DFT results

Q: What does optB88-vdW//r²SCAN+rVV10 give for the reaction AlHMe2 → C2H6Al* + H* (by C-H scission, on the surface's metal atoms; AlHMe2 = hydridodimethylaluminium) at a full inhibitor layer of butanethiol (bound by BuSH → C4H9S* + ½ H2; 5.6 per nm²) on TiN (100), bare (1.78 nm² supercell) (remark: not checked against measurements; an unconfirmed saddle; other bonds change too; the inhibitors move aside, over an unknown barrier; the reference layer relaxed to a lower form)?
A: The transition-state energy (relative to the separated reactants) is 1.75 eV and the shift of the transition-state energy by the inhibitor (inhibited less uninhibited surface, each at its best site) is 2.22 eV.

Q: What does optB88-vdW//r²SCAN+rVV10 give for the reaction O-H* + ZnEt2 → O-ZnEt* + C2H6 (ZnEt2 = diethylzinc) at a full inhibitor layer of (dimethylamino)trimethylsilane (bound by SiMe3(NMe2) + H* → SiC3H9* + C2H7N; 2.7 per nm²) on amorphous Al2O3 with 7.2×10¹⁴ OH/cm² (1.11 nm² supercell) (remark: not checked against measurements; one patch of a glass that a learned potential made; the slab has a lower form)?
A: The transition-state energy (relative to the separated reactants) is -0.04 eV, the activation barrier (from the adsorbed state) is 0.85 eV, the shift of the transition-state energy by the inhibitor (inhibited less uninhibited surface, each at its best site) is 0.59 eV, the reaction energy (from the separated reactants to the adsorbed products) is -1.69 eV and the reaction energy (from the separated reactants to the separated products) is -1.33 eV.

Task: estimate the rev-vdW-DF2//r²SCAN+rVV10 result for the reaction O-H* + HfCpCl3 → O-HfCl3* + CpH (HfCpCl3 = trichloro(cyclopentadienyl)hafnium) at a full inhibitor layer of butanethiol (bound by BuSH + OH* → C4H9S* + H2O; 3.3 per nm²) on amorphous HfO2 with 6.7×10¹⁴ OH/cm² (1.19 nm² supercell) (remark: not checked against measurements; an unconfirmed saddle; one patch of a glass that a learned potential made).
Answer: transition-state energy (relative to the separated reactants) 0.95 eV, activation barrier (from the adsorbed state) 2.09 eV and shift of the transition-state energy by the inhibitor (inhibited less uninhibited surface, each at its best site) 1.86 eV

Task: estimate the optB88-vdW//r²SCAN+rVV10 result for the reaction O-[C4H12NSi]* + Ru(EtCp)2 → O-Ru(EtCp)* + [C4H12NSi]EtCp (Ru(EtCp)2 = bis(ethylcyclopentadienyl)ruthenium) at a full inhibitor layer of bis(dimethylamino)dimethylsilane (bound by SiMe2(NMe2)2 + H* → SiC4H12N* + C2H7N; 1.9 per nm²) on disordered RuO2 layer on Ru(0001), with 3.8 OH per nm² (a model of ruthenium's native oxide) (1.57 nm² cell) (remark: not checked against measurements; from a constrained structure, not a true saddle; its electronic state is in doubt; one patch of a glass that a learned potential made).
Answer: transition-state energy (relative to the separated reactants) 4.35 eV and activation barrier (from the adsorbed state) 5.35 eV

Task: estimate the optB88-vdW//r²SCAN+rVV10 result for the reaction Si(OH)(OtBu)3 → Si(OH)(OtBu)2* + OtBu* (Si(OH)(OtBu)3 = tris(tert-butoxy)(hydroxy)silane) at a full inhibitor layer of butanethiol (bound by BuSH → C4H9S* + ½ H2; 6.1 per nm²) on clean W(110) surface (1.48 nm² supercell) (remark: not checked against measurements; a surface atom is drawn up, over an unknown barrier; from a constrained structure, not a true saddle).
Answer: transition-state energy (relative to the separated reactants) 12.17 eV, activation barrier (from the adsorbed state) 13.05 eV and shift of the transition-state energy by the inhibitor (inhibited less uninhibited surface, each at its best site) 13.72 eV

Q: What does r²SCAN+rVV10 give for the reaction Hf(NMe2)4 → Hf(NMe2)3* + NMe2* (Hf(NMe2)4 = tetrakis(dimethylamido)hafnium) at a full inhibitor layer of aniline (bound by aniline → C6H6N* + ½ H2; 3.9 per nm²) on distorted cubic TaN(100), bare (1.54 nm² supercell) (remark: not checked against measurements; a structure isn't fully relaxed; from a constrained structure, not a true saddle; its electronic state is in doubt; the ideal slab's distortion is peculiar to this cell)?
A: The transition-state energy (relative to the separated reactants) is 3.31 eV, the activation barrier (from the adsorbed state) is 4.13 eV and the shift of the transition-state energy by the inhibitor (inhibited less uninhibited surface, each at its best site) is 6.64 eV.

Q: What does rev-vdW-DF2//r²SCAN+rVV10 give for the reaction O-H* + CoCp(CO)2 → O-Co(CO)2* + CpH (CoCp(CO)2 = dicarbonyl(cyclopentadienyl)cobalt) at a full inhibitor layer of bis(dimethylamino)dimethylsilane (bound by SiMe2(NMe2)2 + H* → SiC4H12N* + C2H7N; 2.1 per nm²) on amorphous SiO2 with 4.1×10¹⁴ OH/cm² (1.45 nm² supercell) (remark: not checked against measurements; one patch of a glass that a learned potential made; the slab has a lower form)?
A: The transition-state energy (relative to the separated reactants) is 1.70 eV, the activation barrier (from the adsorbed state) is 2.30 eV, the shift of the transition-state energy by the inhibitor (inhibited less uninhibited surface, each at its best site) is 0.54 eV, the reaction energy (from the separated reactants to the adsorbed products) is 0.95 eV and the reaction energy (from the separated reactants to the separated products) is 1.92 eV.

Task: estimate the r²SCAN+rVV10 result for the reaction RuCpEt(CO)2 → Ru(C5H5)Et(CO)* + CO* (RuCpEt(CO)2 = dicarbonyl(cyclopentadienyl)(ethyl)ruthenium) at a full inhibitor layer of aniline (bound by aniline → C6H6N* + ½ H2; 5.4 per nm²) on clean Cu(111) surface (1.48 nm² supercell) (remark: not checked against measurements; a structure isn't fully relaxed; a surface atom is drawn up, over an unknown barrier; from a constrained structure, not a true saddle; its electronic state is in doubt).
Answer: transition-state energy (relative to the separated reactants) 2.62 eV, activation barrier (from the adsorbed state) 3.10 eV and shift of the transition-state energy by the inhibitor (inhibited less uninhibited surface, each at its best site) 3.34 eV

Task: estimate the r²SCAN+rVV10 result for the reaction O-[C3H9Si]* + Ru(EtCp)2 → O-Ru(EtCp)* + [C3H9Si]EtCp (Ru(EtCp)2 = bis(ethylcyclopentadienyl)ruthenium) at a full inhibitor layer of (dimethylamino)trimethylsilane (bound by SiMe3(NMe2) + H* → SiC3H9* + C2H7N; 2.8 per nm²), less one molecule per cell, on native cobalt oxide, modelled as wurtzite CoO(0001) with 5.7 bridging OH/nm² (1.40 nm² supercell) (remark: not checked against measurements; a higher saddle may lie on the way; from a constrained structure, not a true saddle).
Answer: transition-state energy (relative to the separated reactants) 3.17 eV and activation barrier (from the adsorbed state) 4.20 eV

Q: What does r²SCAN+rVV10 give for the reaction [C4H9S]* + Ru(tmm)(CO)3 → [C4H9S]Ru(tmm)(CO)2* + CO (Ru(tmm)(CO)3 = tricarbonyl(trimethylenemethane)ruthenium) at a full inhibitor layer of butanethiol (bound by BuSH + NH2* → C4H9S* + NH3; 3.4 per nm²), less one molecule per cell, on 2×1 reconstruction of Si(100) with one NH2 and one H coadsorbed on each dimer and NH2 at the same end of every dimer in a row (1.18 nm² supercell) (remark: not checked against measurements; an unconfirmed saddle)?
A: The transition-state energy (relative to the separated reactants) is 1.31 eV and the activation barrier (from the adsorbed state) is 1.91 eV.

Q: What does optB88-vdW//r²SCAN+rVV10 give for the reaction O-H* + HfCl4 → O-HfCl3* + HCl at a full inhibitor layer of acetic acid (bound by AcOH + OH* → C2H3O2* + H2O; 4.5 per nm²), less one molecule per cell, on hydroxylated monoclinic ZrO2(-111), with 4.5 bridging OH per nm² (1.33 nm² cell) (remark: not checked against measurements)?
A: The transition-state energy (relative to the separated reactants) is -1.50 eV, the activation barrier (from the adsorbed state) is 0.66 eV, the shift of the transition-state energy by the inhibitor (inhibited less uninhibited surface, each at its best site) is 0.61 eV, the reaction energy (from the separated reactants to the adsorbed products) is -1.63 eV and the reaction energy (from the separated reactants to the separated products) is -0.97 eV.

Q: What does HSE06-D3(BJ)//r²SCAN+rVV10 give for the reaction [C4H10O3P]* + Ru(tmm)(CO)3 → [C4H10O3P]Ru(tmm)(CO)2* + CO (Ru(tmm)(CO)3 = tricarbonyl(trimethylenemethane)ruthenium) at a full inhibitor layer of butylphosphonic acid (bound by BuPO3H2 + OH* → PC4H10O3* + H2O; 4.7 per nm²) on amorphous Ta2O5 with 4.7 OH per nm² (1.27 nm² cell) (remark: not checked against measurements; a higher saddle may lie on the way; from a constrained structure, not a true saddle; one patch of a glass that a learned potential made; the slab has a lower form)?
A: The transition-state energy (relative to the separated reactants) is 2.43 eV and the activation barrier (from the adsorbed state) is 2.94 eV.

Q: What does r²SCAN+rVV10 give for the reaction O-H* + MoCl5 → O-MoCl4* + HCl at a full inhibitor layer of bis(dimethylamino)dimethylsilane (bound by SiMe2(NMe2)2 + H* → SiC4H12N* + C2H7N; 2.0 per nm²), less one molecule per cell, on amorphous MoO3 with 4.1 OH per nm² (a model of molybdenum's native oxide) (1.46 nm² cell) (remark: not checked against measurements; one patch of a glass that a learned potential made; the reference layer relaxed to a lower form; the top may be a constrained point on the way into the layer)?
A: The transition-state energy (relative to the separated reactants) is -1.00 eV and the shift of the transition-state energy by the inhibitor (inhibited less uninhibited surface, each at its best site) is -0.70 eV.

Q: What does r²SCAN+rVV10 give for the reaction Al(iBu)3 → Al(iBu)2* + iBu* (Al(iBu)3 = triisobutylaluminium) at a full inhibitor layer of butanethiol (bound by BuSH → C4H9S* + ½ H2; 5.9 per nm²), less one molecule per cell, on clean Mo(110) surface (1.54 nm² supercell) (remark: not checked against measurements; a surface atom is drawn up, over an unknown barrier; from a constrained structure, not a true saddle)?
A: The transition-state energy (relative to the separated reactants) is 5.35 eV, the activation barrier (from the adsorbed state) is 6.00 eV and the shift of the transition-state energy by the inhibitor (inhibited less uninhibited surface, each at its best site) is 8.27 eV.

Q: What does RPBE//r²SCAN+rVV10 give for the reaction C7H5O* + H2 → benzaldehyde + H* at a full inhibitor layer of benzaldehyde (bound by benzaldehyde → C7H5O* + ½ H2; 2.5 per nm²) on bare Ru(0001) (1.57 nm² cell) (remark: r2SCAN+rVV10 missed its lab check on layers' densities and losses)?
A: The transition-state energy (relative to the separated reactants) is 0.35 eV, the largest barrier from a minimum on the path itself is 0.20 eV, the reaction energy (from the separated reactants to the adsorbed products) is -0.41 eV, the reaction energy (from the separated reactants to the separated products) is -0.31 eV and the desorption energy of the gaseous product is 0.09 eV.

Q: What does optB88-vdW//r²SCAN+rVV10 give for the reaction O-[C3H9Si]* + Hf(NMe2)4 → O-Hf(NMe2)3* + [C3H9Si]NMe2 (Hf(NMe2)4 = tetrakis(dimethylamido)hafnium) at a full inhibitor layer of (dimethylamino)trimethylsilane (bound by SiMe3(NMe2) + H* → SiC3H9* + C2H7N; 2.8 per nm²), less one molecule per cell, on ZnO(0001) (wurtzite, hydroxylated, bridging OH 5.6/nm²) (1.44 nm² supercell) (remark: not checked against measurements; an unconfirmed saddle; the polar slab has an unscreened field)?
A: The transition-state energy (relative to the separated reactants) is -0.29 eV and the activation barrier (from the adsorbed state) is 1.48 eV.

Task: estimate the r²SCAN+rVV10 result for the reaction Ru(EtCp)* + H2 → RuH(EtCp)* + H* (with that H on an atom that held the fragment) on amorphous WO3 with 4.1 OH per nm² (a model of tungsten's native oxide), carrying the product of O-H* + Ru(EtCp)(dmpd) → O-Ru(EtCp)* + Hdmpd (1.46 nm² cell) (remark: not checked against measurements; one patch of a glass that a learned potential made; the precursor's own reaction is doubtful; the reference surface relaxed to a lower form).
Answer: transition-state energy (relative to the separated reactants) 0.84 eV and reaction energy (from the separated reactants to the adsorbed products) 0.18 eV

Q: What does HSE06-D3(BJ)//r²SCAN+rVV10 give for the reaction N-[C6H12BO2]* + Hf(NMe2)4 → N-Hf(NMe2)3* + [C6H12BO2]NMe2 (Hf(NMe2)4 = tetrakis(dimethylamido)hafnium) at a full inhibitor layer of pinacolborane (bound by HBpin + H* → BC6H12O2* + H2; 1.7 per nm²) on amorphous Si3N4 with 4.3 NH2 and 4.3 NH per nm² (1.16 nm² cell) (remark: not checked against measurements; its edge-sharing tetrahedra may be unusually reactive; one patch of a glass that a learned potential made; the slab has a lower form)?
A: The transition-state energy (relative to the separated reactants) is 1.36 eV, the activation barrier (from the adsorbed state) is 2.25 eV, the reaction energy (from the separated reactants to the adsorbed products) is 0.65 eV and the reaction energy (from the separated reactants to the separated products) is -0.45 eV.

Q: What does rev-vdW-DF2//r²SCAN+rVV10 give for the reaction CoCp(CO)2 → Co(C5H5)(CO)* + CO* (CoCp(CO)2 = dicarbonyl(cyclopentadienyl)cobalt) at a full inhibitor layer of aniline (bound by aniline → C6H6N* + ½ H2; 2.0 per nm²) on clean Co(0001) surface (1.47 nm² supercell) (remark: not checked against measurements; the inhibitors move aside, over an unknown barrier; the top may be a constrained point on the way into the layer)?
A: The transition-state energy (relative to the separated reactants) is -0.32 eV and the shift of the transition-state energy by the inhibitor (inhibited less uninhibited surface, each at its best site) is 2.07 eV.

Task: estimate the optB88-vdW//r²SCAN+rVV10 result for the reaction [C4H9S]* + MoO2Cl2 → Cl* + [C4H9S]MoO2Cl at a full inhibitor layer of butanethiol (bound by BuSH → C4H9S* + ½ H2; 6.5 per nm²), less one molecule per cell, on bare NiAl(110) (0.92 nm² cell) (remark: not checked against measurements; from a constrained structure, not a true saddle; the products lie above the transition state; the reference layer relaxed to a lower form; the top may be a constrained point on the way into the layer).
Answer: transition-state energy (relative to the separated reactants) -0.90 eV